A neutral vacant S site (Va_S) (next to 2 Ta and 1 W) in a sheet of TaWS2Se2 (36-atom host supercell) was studied in PBEsol (remark: doubtful: the average over energy may be far from the value at the Fermi level itself, and can even change the other way), where its density of states within about 0.4 eV of the Fermi level equals 0.417 states/eV per atom.
A neutral C interstitial in Mo2CuAl9 (P312) (36-atom cell) was studied in r2SCAN+rVV10, where its density of states within about 0.4 eV of the Fermi level equals 0.324 states/eV per atom.
A neutral vacant Pd site (Va_Pd) (site 3 of 3) in Ba2ScPd4Sn3 (P-4m2) (30-atom host supercell) was studied in PBEsol, where its density of states within about 0.4 eV of the Fermi level equals 0.651 states/eV per atom.
Within HSE06, Ge on the Nb site (Ge_Nb) in Cu3Nb2O8 (P-1) (1 of 4 replaced) (remark: not the ground state) is found to have a density of states within about 0.4 eV of the Fermi level of 0.028 states/eV per atom, a spin polarisation near the Fermi level of 96.74 %, a net spin moment of the cell of 5 μB and a largest spin moment on one atom of 0.760 μB.
A neutral vacant Mo site (Va_Mo) (site 6 of 6) in HfVMo14 (Cmmm) (32-atom host supercell) was studied in PBEsol, where its density of states within about 0.4 eV of the Fermi level equals 0.649 states/eV per atom.
Within HSE06, Ti3Co2RuSi3 (Amm2) (remark: doubtful: the average over energy may be far from the value at the Fermi level itself, and can even change the other way) is found to have a density of states within about 0.4 eV of the Fermi level of 0.336 states/eV per atom.
A neutral Ge antisite on the Ti site (Ge_Ti) (14-fold site) in Ti5GeSi2 (Fmmm) (32-atom host supercell) was studied in HSE06, where its density of states within about 0.4 eV of the Fermi level equals 0.609 states/eV per atom.
Within HSE06, a neutral vacant Zr site (Va_Zr) (14-fold site) in Zr3RuFe2 (P4/mmm) (24-atom host supercell) is found to have a density of states within about 0.4 eV of the Fermi level of 0.456 states/eV per atom, a spin polarisation near the Fermi level of -4.18 %, a net spin moment of the cell of 12.76 μB and a largest spin moment on one atom of 2.548 μB.
A neutral vacant Fe site (Va_Fe) in FeRh2Pt (P4/mmm) (32-atom host supercell) was studied in r2SCAN+rVV10, where its density of states within about 0.4 eV of the Fermi level equals 0.794 states/eV per atom, its spin polarisation near the Fermi level equals -0.94 %, its net spin moment of the cell equals 29.94 μB and its largest spin moment on one atom equals 3.479 μB.
S on the O site (S_O) (4-fold site) in calcium iridate (CaIrO3) (Cmcm) (1 of 18 replaced) was studied in mBEEF, where its density of states within about 0.4 eV of the Fermi level equals 0.500 states/eV per atom.
Mg4YAg (Pmma) was studied in r2SCAN-L, where its density of states within about 0.4 eV of the Fermi level equals 0.499 states/eV per atom.
W substituting for Ta in Ta2CrMn3 (R-3m) (1 in 8) was studied in r2SCAN (remark: doubtful), where its density of states within about 0.4 eV of the Fermi level equals 0.742 states/eV per atom, its spin polarisation near the Fermi level equals 21.11 %, its net spin moment of the cell equals 18.98 μB and its largest spin moment on one atom equals 2.358 μB.
Pb on the Ge site (Pb_Ge) in PdTi2Ge2 (P4/mbm) (Pb doping level: 25%) was studied in LDA, where its density of states within about 0.4 eV of the Fermi level equals 0.830 states/eV per atom.
Ti2Sn (P63/mmc) was studied in r2SCAN (remark: doubtful: the cells may be in different spin or electronic states, so their differences needn't come from the stated change), where its density of states within about 0.4 eV of the Fermi level equals 0.744 states/eV per atom.
Within LDA, the neutral N interstitial (N_i) in La4Si3 (I-43d) (28-atom host supercell) is found to have a density of states within about 0.4 eV of the Fermi level of 0.680 states/eV per atom.
Au on the In site (Au_In) in TiAl3-type Pd3In (1 of 8 replaced) was studied in HSEsol, where its density of states within about 0.4 eV of the Fermi level equals 0.371 states/eV per atom.